DFT results

We ran r2SCAN + one-dimensional multiphonon theory with HSE06 coupling on N on O's site in InGaZnO4 (P2/m) (with its cations ordered, on the O site with 2 Ga + 2 Zn neighbours at a mean 1.99 Å, net spin 1 μB at charge +2 and 2 μB at charge +1, in a metastable form at charge +1) (remark: one charge is never the lowest (negative U); a lower electronic state was found; one charge would lose its carrier to a band; other routes probably dominate; such values missed their lab check badly, and real capture can be far faster) and found that its direct multiphonon capture cross-section at 300 K (hole capture at charge +1) is 4.3e-24 cm².

When H2 adsorbed on a full inhibitor layer of acetylacetone (enol) (bound by Hacac + OH* → C5H7O2* + H2O; 2.8 per nm²) on Cu2O(100) model of the Cu native oxide, with 5.6 bridging OH sites per nm² (in-plane cell area 1.43 nm²) is calculated with rev-vdW-DF2//r2SCAN+rVV10 (remark: r2SCAN+rVV10 missed its lab check on layers' densities and losses), the molecular adsorption energy (negative if bound) is -0.04 eV.

When the elementary step CCHCH2CC* + * → CCHCHCC* + H* on Ru(0001) is calculated with rev-vdW-DF2 (remark: not checked against measurements), the reaction energy (each species adsorbed separately) is -0.19 eV.

We ran r2SCAN+rVV10//rev-vdW-DF2 on the elementary step IrO(CH2CHCHCH2)* + * → Ir(CH2CHCHCH2)* + O* on Ir(111) (remark: this method puts whole depositions too far uphill) and found that its reaction energy (each species adsorbed separately) is 0.09 eV.

We ran HSE06 on r2SCAN+rVV10 geometries on P42/nmc tetragonal ZrO2:(Al,F), Al on 6.25% of cation sites, F on 3.12% of anion sites (σ = 0, single SQS configuration, Zr30Al2O62F2) (remark: not checked against measurements) and found that its theoretical band gap (counting any defect levels) is 5.8 eV.

When an epitaxial Nb film lattice-matched in plane to bare Ta-terminated θ-TaN(0001) (2 ML) is calculated with r2SCAN+rVV10 (remark: the slab's magnetism may be an artefact), the work function is 4.71 eV, the shortest distance from the first layer to substrate Ta is 2.84 Å, the Bader charge per atom of the first layer is 0.16 e, the magnitude of the top layer's Hirshfeld spin moment per atom is 0.00 μB and the top layer's d-band centre relative to the Fermi level is 0.89 eV.

When the SiH3N(C(CH3)(NCH(CH3)2))(CH(CH3)2) adsorbate on NiSi2(111) with silicon termination is calculated with RPBE//rev-vdW-DF2 (remark: the same calculation in rev-vdW-DF2 missed its lab check), the adsorption energy (negative if bound) is 0.73 eV and the formation energy (against CH4(g), NH3(g), SiH4(g) and H2(g)) is 9.04 eV.

We ran r2SCAN+rVV10 on a (0001)-cut slab of B4 (wurtzite, P63mc) GaN with 2 cationic layers and vacuum on both sides (2×2 cell, with 1 × (N³⁻ added on the positive face and N³⁻ taken off on the negative face) per 35 Å² cell, faces named by its polarization as cut) (remark: not checked against measurements; the film left that phase as it relaxed, and what it became depends on the search; the phase may yet survive in DFT) and found that its excess energy per surface area (mean of both faces, relative to the crystal) is 2.574 J/m², its energy relative to the bulk wurtzite (P63mc) phase is 1411.1 meV per cation and its vacuum level at the polarization's positive face minus that at its negative face is -0.43 eV.

We ran DFT (PBEsol) on rutile TiO2 with 2 Y for Ti and 1 O vacancy in 24 formula units (lowest arrangement found, stress-free, space group P1) (remark: not checked against measurements; the rutile cell can't hold a distortion that may lower it) and found that its theoretical band gap is 2.2 eV.

We ran transition-state theory on HSE06-D3(BJ)//r2SCAN+rVV10 on the reaction MoO2Cl* + H2 → MoHO2* + HCl on hydroxylated monoclinic ZrO2(-111), with 4.5 bridging OH per nm², carrying the product of O-H* + MoO2Cl2 → O-MoO2Cl* + HCl (surface cell area 1.33 nm², p = 10 Pa) (remark: not checked against measurements; the precursor's own reaction is doubtful) and found that its log10 of the net rate per site in s⁻¹, ignoring competing reactions (150 °C) is -15.4, its log10 of the net rate per site in s⁻¹, ignoring competing reactions (250 °C) is -12.0, its log10 of the net rate per site in s⁻¹, ignoring competing reactions (350 °C) is -9.6 and its log10 of the net rate per site in s⁻¹, ignoring competing reactions (450 °C) is -7.9.

When polar orthorhombic (Pca21) Hf0.5Zr0.5O2 with Ga on 6.25% of the cation sites, Sc on 6.25% of the cation sites and compensating vacancies on 3.12% of the O sites (stress-free, one quasi-random Hf14Zr14Ga2Sc2O62 cell, uniform polarization reversal with oxygen crossing the cation planes, through Pbcm) is calculated with r2SCAN+rVV10 (remark: this method missed its lab check; a more distorted form of the stress-free polar phase is lower; includes an atom's hop to another site; real films switch at far lower fields), the intrinsic coercive field from the path's steepest slope (forward) is 14.7 MV/cm and the intrinsic coercive field from the path's steepest slope (backward) is 17.1 MV/cm.

When an O atom (in C3H6O2; bonded to C, and to Si of the surface) of reacted EtCOOH (turned into C4H9O2 (with CH3 from the slab, on Si)) on amorphous SiO2 with 4.1 Si-CH3 groups/nm² (θ = 0.69 nm⁻²) is calculated with HSE06 ΔSCF on r2SCAN+rVV10 geometries (remark: not checked against measurements; one small patch, and a learned potential made the glass; other products may be lower), the core-level O 1s binding-energy shift (relative to O bonded to C in gaseous EtCOOH) is -1.06 eV.